DFT results

a single Ru adatom on Si(100)-(2×1), with one NH2 and one H on each dimer, and every NH2 on the same side of the row (including any reaction with the surface) was studied in HSE06+D3(BJ)//r2SCAN+rVV10 (remark: the same calculation in r2SCAN+rVV10 missed its lab check; may include a change of the surface itself; an atom lies within the surface; it reacts with the surface, and a lower structure may well be missing), where its binding energy against the free atom (positive if bound) equals 4.44 eV. Within r2SCAN + T-matrix and Boltzmann transport, a tantalum atom occupying a gallium lattice site in indium gallium zinc oxide (ZnInGaO₄) (space group R3m, rhombohedral) (ordered model, charge +2, no free-carrier scattering, 1e20 defects/cm³, 300 K, relaxation-time approximation) (remark: this method missed its lab check on dopants that give free carriers; the defect's scattering is probably a little low; the real, disordered material conducts heat much less well) is found to have a phonon frequency (below which 50% of the heat is carried) of 1.4 THz and a phonon mean free path (below which 50% of the heat is carried) of 230 nm. Within rev-vdW-DF2, Al₃Sc(111), Al/Sc-terminated: C₂H₄* → 2 CH₂* (remark: not checked against measurements) is found to have a reaction energy (each species adsorbed separately) of -0.57 eV. the reaction CH2CN* → CH2* + CN* on Si-terminated TaSi2(10-12) was studied in RPBE//rev-vdW-DF2 (remark: the surface itself rearranges), where its activation barrier from the adsorbed reactant equals 0.54 eV. Within rev-vdW-DF2, the band of the torsion of OH bonded to Hf (one mode per cell) at the reacting site before the step Hf-O-H* + SiH3(NiPr2) → Hf-O-SiH3* + HNiPr2 (earlier: HfCl4 binds at O-H and loses Cl as HCl, then H2O replaces the grafted group's Cl with OH, releasing HCl (three times)) on (101)-oriented alpha-cristobalite SiO₂ with 4.9 Q3 Si-OH surface sites per nm² (1.6 nm² cell) (remark: such values missed their lab check in r2SCAN+rVV10; less sure, as it couples to atoms that were held) is found to have a harmonic wavenumber of 419 cm-1. The reaction O-H* + Hf(NMe2)4 → O-Hf(NMe2)3* + HNMe2 (Hf(NMe2)4 = tetrakis(dimethylamido)hafnium) at a full inhibitor layer of butanethiol (bound by BuSH + OH* → C4H9S* + H2O; 3.0 per nm²), less one molecule per cell, on hydroxylated ZrO₂(1̄11) in the monoclinic phase, with 4.5 bridging OH/nm² (1.33 nm² cell, gas at 10 Pa) was studied in transition-state theory on HSE06-D3(BJ)//r2SCAN+rVV10 (remark: not checked against measurements; an unconfirmed saddle; with estimated vibrations), where its Arrhenius activation energy of the reaction from the adsorbed state (250 °C) equals 0.69 eV, its log10 of the rate constant of the reaction from the adsorbed state in s⁻¹ (250 °C) equals 6.5, its log10 of the reverse rate constant in s⁻¹ (250 °C) equals 10.1 and its log10 of the reaction probability per collision (250 °C) equals -3.9. Within rev-vdW-DF2, cyclo[C(CC)CCH(O)CHCHCH]_ads → cyclo[C(CC)CCH(O)CCHCH]_ads + H_ads at the molybdenum (111) surface (remark: this method missed its lab check) is found to have an activation barrier from the adsorbed reactant of 1.39 eV. Within rev-vdW-DF2, a single Al-for-Si substitution in the terminating Si plane of ZrSi₂(021) (axes c < a < b) is found to have a height of Al above the clean surface's top atoms of 0.27 Å, a displacement of Al from the lattice site of 0.27 Å, a distance from Al to the nearest Si of 2.51 Å, a distance from Al to the nearest Zr of 2.91 Å, a Bader charge of Al of 0.08 e and a largest displacement of a host atom of 0.11 Å.